First-principles data

formula, symmetry, system, theory, remark, result
bare Ru(0001), -, "(tert-butylimido)tris(dimethylamido)tantalum adsorbed on a full inhibitor layer of aniline (bound by aniline → C6H6N* + ½ H2; 1.9 per nm²), less one molecule per cell,, 1.57 nm² cell", transition-state theory on r2SCAN+rVV10, not checked against measurements; with estimated vibrations, Arrhenius activation energy of molecular desorption (250 °C) 3.16 eV; log10 of the prefactor of molecular desorption in s⁻¹ (250 °C) 23.6; log10 of the rate constant of molecular desorption in s⁻¹ (150 °C) -14.0; log10 of the rate constant of molecular desorption in s⁻¹ (250 °C) -6.8; log10 of the rate constant of molecular desorption in s⁻¹ (350 °C) -1.9
TaNiGe, "Pnma, orthorhombic", "r2SCAN structure, axes b < a < c", LAK, -, ballistic conductance per area (across the (001) plane) 0.329 ×10¹⁵ S/m²; ballistic conductance per area (across the (100) plane) 0.481 ×10¹⁵ S/m²; ballistic conductance per area (across the (010) plane) 0.367 ×10¹⁵ S/m²; ballistic conductance per area (across the (110) plane) 0.370 ×10¹⁵ S/m²; ballistic conductance per area (across the (101) plane) 0.428 ×10¹⁵ S/m²; ballistic conductance per area (across the (011) plane) 0.358 ×10¹⁵ S/m²